Calculated properties

Q: What does r²SCAN give for hexagonal YThBeAl$_2$Si$_3$ (P6$_3$mc, No. 186)?
A: The mass per unit volume is 4.97 g/cm^3, the energy above the lowest-energy combination of other phases is 35 meV atom⁻¹, the cohesive energy (E$_{coh}$) is 4.87 eV atom⁻¹ and the total density of states (TDOS) at E$_F$ is 0.37 per eV per atom.

Task: estimate the r²SCAN result for triclinic LiVMoO$_6$ (P$\bar{1}$, No. 2).
Answer: total magnetic moment per atom 0.0 μB per atom

Q: What does r²SCAN give for a (20$\bar{1}$) slab of monoclinic Mo$_{15}$N$_{16}$ (Cm, No. 8)?
A: The γ$_{surf}$ is 2.3 J/m2.

Q: What does HSE06 give for orthorhombic La$_3$TaO$_7$ (Pnma, No. 62)?
A: The E$_{form}$ is -3.5 eV atom⁻¹.

Task: estimate the r²SCAN result for LaPr2BiO4I4 (P4mm).
Answer: E$_{form}$ -2.5 eV atom⁻¹

Q: What does r²SCAN give for rhombohedral Li$_2$PbGeS$_3$ (R3m, No. 160)?
A: The total magnetic moment per atom is 0.0 μB per atom.

Task: estimate the r²SCAN result for a (001) slab of tetragonal CaInTe$_2$ (P4/mmm, No. 123).
Answer: r2SCAN-calculated energy of nondissociative adsorption of H$_2$O -0.71 eV

Q: What does GGA-PBEsol give for tetragonal SrNi$_2$Ge$_2$ (I4/mmm, No. 139)?
A: The bulk modulus is 82 GPa.